Simulation summary

We ran PBEsol on HSE06 geometries on a magnesium divacancy (v_Mg–v_Mg) in MgO (charge -2, spin 1, about D2h symmetry, nucleus: Mg with 6 O at 2.04 to 2.16 Å, 2.11 Å from the atom with the most spin, mean of 4 alike) (remark: the isotropic part lacks core polarization) and found that its isotropic HFCC of magnesium-25 is 1.30 MHz and its anisotropic ²⁵Mg hyperfine coupling constant b (A∥ = a + 2b) is -0.09 MHz. When Si-site Mg neighboring N-site O (Mg_Si–O_N) in beta-Si3N4 (charge 0, spin 1/2, on the N site with 3 Si at a mean 1.74 Å, about C1 symmetry, nucleus: Mg with 3 N at 1.91 to 2.00 Å and 1 O at 1.96 Å, part of the defect, 2.0 Å from the atom with the most spin) is calculated with DD-PBE0 on HSE06 geometries (remark: the isotropic part lacks core polarization), the isotropic HFCC of magnesium-25 is 3.12 MHz and the anisotropic ²⁵Mg hyperfine coupling constant b (A∥ = a + 2b) is -0.18 MHz. We ran PBEsol on HSE06 geometries on Si-site Mg neighboring O-site N (Mg_Si–N_O) in quartz (SiO2) in P3221 (charge +1, spin 1, about C1 symmetry, nucleus: Mg with 4 O at 1.84 to 2.19 Å, part of the defect, 3.49 Å from the atom with the most spin) (remark: the isotropic part lacks core polarization) and found that its isotropic HFCC of magnesium-25 is 0.17 MHz and its anisotropic ²⁵Mg hyperfine coupling constant b (A∥ = a + 2b) is -0.10 MHz.